Computed values

ordered Pb2SnSTe1.5Se0.5 (#5); r2SCAN+SOC (remark: doubtful: it includes the strain energy of another functional's geometry); Pb2SnSSe2–Pb2SnSTe2 mixing energy (Imm2 endmembers as reference): 6.416 meV atom⁻¹
LaLuC2 (#166); PBEsol; lowest optical phonon frequency at Γ (imaginary shown as negative): 99.43 cm^-1
MoZrSe3Te (#156), [1-100]–[0001] shear strain: +4.5%; rVV10 (remark: without LO-TO splitting); highest Γ-point phonon frequency: 277 cm^-1
KNbO3 (P4mm); HSE06; calculated band gap: 2.95 eV
AgLaBaO4 (#107); PBEsol+D3(BJ) (remark: doubtful: it includes the strain energy of another functional's geometry); E_f: -2.08 eV atom⁻¹
Ga3GdO6 (#146), +2.4% [0001] uniaxial strain, lateral dimensions fixed; PET-OMat-S (machine-learned potential); lowest optical phonon frequency at Γ (imaginary shown as negative): 117.5 cm^-1
mazorite (Ba3P2O8); HISS; calculated band gap: 7.90 eV
ScNi4Cd (F-43m); r2SCAN; electron-phonon resistivity at 300 K: 11.9 μΩ·cm
Nb5Zr2 (#166); PBEsol (remark: without LO-TO splitting); highest Γ-point phonon frequency: 184 cm^-1
WScMg2O6 (#146); PET-OMAD-S (machine-learned potential); V/N: 10.8 Å³ per atom
AgAu3 (#69); optB88-vdW; D(E) averaged from about 0.4 eV below to about 0.4 eV above EF: 0.286 states/eV per atom
AlLa3O (#221), [110]–[001] shear strain: +2.25%; r2SCAN; electron-phonon resistivity at 300 K: 23.4 μΩ·cm
Ga2NP (R3m), -1.5% biaxial strain in the (0001) plane; SevenNet-0 (machine-learned potential); lowest optical phonon frequency at Γ (imaginary shown as negative): 56.66 cm^-1
ordered KMg0.5Zn0.5AuSe2 (#21); HSE06; calculated band gap: 2.60 eV
Ga2CaS4 (#66); r2SCAN; a: 6.011 Å; b: 10.15 Å; c-axis length: 10.18 Å; mass density: 3.292 g/cm^3; mean NN distance: 2.376 Å
PbZr2HfO8 (#121), at 7.5 GPa; r2SCANh; calculated band gap: 3.52 eV